crystal, space group, system, theory, remark, result
Ag₇Cu, Cmmm, "neutral vacancy on the copper sublattice (VCu), supercell size: 32 atoms, chemical potential limit: Ag-rich", DFT-HSE06, doubtful: it includes the strain energy of another functional's geometry, ΔEf 0.80 eV
ordered Cd₀.₆Hg₀.₄Se₀.₈Te₀.₂, P1, "copper on the mercury site (CuHg) (next to 2 Se and 2 Te), 1 out of 6", vdW-DF, doubtful: it includes the strain energy of another functional's geometry, ΔE_sub 0.87 eV
ordered In₀.₆Ga₀.₄P, I4̄m2, -, DFT-PBEsol, -, directional harmonic mean hole mass ⟨1/mh*⟩⁻¹ 0.157 m_0; G_VRH 38.33 GPa; VRH Young's modulus 97.84 GPa; stiffness matrix element C11 131.2 GPa; stiffness matrix element C12 30.37 GPa
MnFe₂Al, F4̄3m, "neutral vacancy on the aluminum sublattice (VAl), vs. pure elements, 32 atoms/cell", PET-OMat-S (machine-learned potential), -, ΔEf 2.25 eV
La₂PdCuO₆, -, "(11-20) film, ≈8 Å thick, O → S substitution at the outermost O sites", DFT-r2SCAN, "doubtful: a missing or small moment may come from starting with too little spin, or none", electronic DOS in a window of about ±0.2 eV centered on the Fermi energy 0.235 states/eV per atom
2H-silicon carbide, P6₃mc, "selenium on the carbon site (SeC), 1 out of 36", r2SCAN+D3(BJ)-ATM, -, ΔE_sub 6.26 eV
MgIr₂Zn₆, R3̄m, "(112̄0) face, 3.6 Å thick film", DFT-PBEsol, -, surface energy σ 1.32 J m-2
InBi₄Te₇, P3̄m1, "neutral vacancy on the tellurium sublattice (VTe) (site 3 of 4), vs. pure elements, 36 atoms/cell", SevenNet-l3i5 (machine-learned potential), doubtful: it includes the strain energy of another functional's geometry, ΔEf 1.19 eV
YScPt₂, Fm3̄m, "manganese on the scandium site (MnSc), 1 out of 8", DFT-HSE06, -, electronic DOS in a window of about ±0.4 eV centered on the Fermi energy 0.442 states/eV per atom; electron spin polarization in an energy window around EF -0.76 %; M_tot per cell 4.818 Bohr magnetons; maximum site-projected spin moment 4.694 Bohr magnetons
SrCd₆ZnAg₃, Amm2, -, DFT-r2SCAN, -, volume per atom 22.0 Å3/atom
PoSbBr, P3m1, "sheet, 1L nanosheet", HISS+SOC, -, "computed direct gap Eg,dir 1.224 eV"
Ca2In3, Fdd2, "(100) surface, 5.4 Å film", DFT-HSE06, -, electronic DOS in a window of about ±0.2 eV centered on the Fermi energy 0.467 states/eV per atom
MgZn₂O₃, P3̄m1, "neutral vacancy on the magnesium sublattice (VMg), supercell of 48 atoms", DFT-r2SCAN, doubtful, M_tot per cell 0.492 Bohr magnetons; maximum site-projected spin moment 0.098 Bohr magnetons
ordered In₀.₇₅Ga₀.₁₂₅Al₀.₁₂₅P, R3m, "neutral lithium at an interstitial site (Liᵢ), supercell of 48 atoms", DFT-PBEsol, -, computed E_gap (HOMO-LUMO) 0.000 eV
MnRhTe, F4̄3m, "(110) face, 4.3 Å thick film", PET-OMat-S (machine-learned potential), -, surface energy σ 0.78 J m-2
KTlCl₂, P4/mmm, "strontium on the potassium site (SrK), 1 out of 8", DFT-r2SCAN, -, ΔE_sub 0.01 eV
Sr₂Rh₅Zn₅, Pmmm, "neutral vacancy on the zinc sublattice (VZn) (next to 4 Rh and 4 Zn), supercell of 24 atoms", DFT-HSE06, -, electronic DOS in a window of about ±0.4 eV centered on the Fermi energy 0.364 states/eV per atom
BaMgBiH, P3m1, "(112̄0) face, 12.0 Å thick film", DFT-HSE06, -, geometric slab thickness excluding atomic radii 11.76 Å; shortest nearest-neighbor distance 1.798 Å
ScInSe₂, R3m, "(112̄0) face, 7.6 Å thick film", DFT-r2SCAN, -, ionization potential 4.85 eV
ordered Hf₀.₂₅Zr₀.₇₅S₂, R3̄m, "sheet, 3L", HSE12, -, electron affinity 5.14 eV
K₄ZnSb₂, R3̄m, -, DFT-HSE06, -, "computed direct gap Eg,dir 1.486 eV"
Rb₂BaCd₂Se₃S, Cm, -, AM05, doubtful: it includes the strain energy of another functional's geometry, formation energy from the elements -1.23 eV/atom
CsRbNa2Se2, P4mm, "neutral Rb vacancy, 24-atom cell", AM05, "doubtful: the moment doesn't fit the electron count, so bands are partly filled on this k-mesh", M_tot per cell 0.741 Bohr magnetons; maximum site-projected spin moment 0.111 Bohr magnetons
Pd₃Ga, P6₃/mmc, -, DFT-HSE06, -, computed Eg 0.00 eV